First-principles data

When the TiGeSi (1 1 0) surface [F222] (8.5 Å film) is calculated with GGA-PBE, the work function is 4.0 eV.
When Se substituting for I in rock-salt RbI [Fm-3m] (1 in 16) is calculated with GGA-PBE, the unit cell dimension a is 7.465 Å, the average distance from the dopant site to its 6 nearest neighbors is 3.660 Å and the change in cell volume per atom is -0.805 %.
When the Ti_Ta defect in Ta₃CN₂ [R32] (1 in 12) is calculated with r2SCAN meta-GGA, the average DOS within approximately ±0.4 eV of the Fermi level is 0.471 states/eV per atom.
We ran GGA-PBE on Nb₂Ta₂C₃N [Cmm2] and found that its heat of formation is -0.5 eV/atom.
We ran GGA-PBE on Pb₃SnSeS₃ [Pm-3m] and found that its D_calc is 6.952 g/cc, its average nearest-neighbor distance is 3.012 Å, its unit cell dimension a is 6.024 Å, its mean Pb–neighbor distance (6 nearest neighbors) is 3.012 Å and its mean Sn–neighbor distance (6 nearest neighbors) is 3.012 Å.
We ran LAK on a sheet of GeSb2SeTe3 [R3m] (1 layer) (remark: doubtful) and found that its E_vac − E_CBM is 4.4 eV.
When a thin (001)-oriented layer of Al₃Ru₂ (about 7 Å thick) is calculated with r2SCAN meta-GGA, the work function is 3.3 eV.
When a neutral Pt vacancy (11-fold site) in Pt2Ge [P31m] (27-atom cell, Pt-rich) is calculated with PET-MAD-S 1.6 (machine-learned potential), the formation enthalpy is 0.1 eV.
We ran GGA-PBEsol on the (0001) surface of Fe3Ni2 [R-3m] (4.1 Å film) and found that its average DOS within approximately ±0.2 eV of the Fermi level is 1.210 states/eV per atom, its electron spin polarization in an energy window around E_F is -75.80 % and its largest local spin magnetic moment μ_spin is 2.766 μ_B.
Experimentally, bulk Al2O3 (phase not stated) has a band gap of 8.9 eV. When the Al₂O₃ (11-20) surface [R3m] (9.0 Å film) is calculated with PBE+D3, the computed electronic band gap is 3.4 eV.
We ran GGA-PBE on a thin (001)-oriented layer of Al₂Co (about 8 Å thick, with Ti for the outermost Al) and found that its magnetic moment per atom is 0.7 μB/atom.
We ran HSE06 hybrid DFT on In2SeS [Pm] and found that its computed minimum direct band gap is 1.487 eV.
We ran DFT-LDA on Sn substituting for Sc in ScIn2AlO6 [R3] (1 in 4) and found that its computed largest eigenvalue gap in the neighborhood of the Fermi level is 2.289 eV and its computed energy gap between occupied and unoccupied states is 0.000 eV.
We ran GGA-PBE on the (110) surface of zinc-blende SiGe [F-43m] (9.8 Å film, hydrogen-capped) and found that its E_vac − E_CBM is 3.4 eV.
We ran GGA-PBE on EuGe₂ [P6/mmm] (remark: doubtful) and found that its average DOS within approximately ±0.2 eV of the Fermi level is 0.894 states/eV per atom and its electron spin polarization in an energy window around E_F is 56.33 %.
When a two-dimensional structure of ordered GaTe₀.₅Se₀.₅ [R3m] (2 layers) is calculated with DFT-LDA (remark: doubtful), the ionization potential is 4.9 eV.
We ran GGA-PBE on PbAu₄SiP₄ [Amm2] (remark: doubtful: it includes the strain energy of another functional's geometry) and found that its heat of formation is 0.0 eV/atom.
We ran GGA-PBE on PtTiSi₂ [Pmn2₁] and found that its unit cell dimension a is 4.045 Å, its b is 5.655 Å, its unit-cell parameter c is 5.112 Å, its D_calc is 8.495 g/cc, its average nearest-neighbor distance is 2.564 Å and its shortest interatomic contact is 2.541 Å.
We ran GGA-PBEsol on the GaAlIn₄As₆ (0 1 0) surface [Cm] (12.6 Å film) and found that its computed minimum direct band gap is 0.710 eV.
When the ordered In₀.₅Ga₀.₅N (11-20) surface [R3m] (8.5 Å film) is calculated with PW91 (remark: doubtful: it includes the strain energy of another functional's geometry), the surface energy is 1.3 J/m2.
When the (110) surface of NbNi2Al [Fm-3m] (8.4 Å film) is calculated with GGA-PBEsol, the surface energy is 2.2 J/m2.
When the MgSrSe₂ (1 1 0) surface [P4/mmm] (11.8 Å film) is calculated with GGA-PBEsol, the computed minimum direct band gap is 1.135 eV.
When the Al₃PAs₂ (1 0 0) surface [I-4m2] (6.0 Å film) is calculated with revPBE, the computed minimum direct band gap is 0.565 eV.
When a two-dimensional structure of 3R-In₂ZnS₄ (1 layer) is calculated with r²SCAN+D4 (remark: doubtful), the work function is 4.1 eV.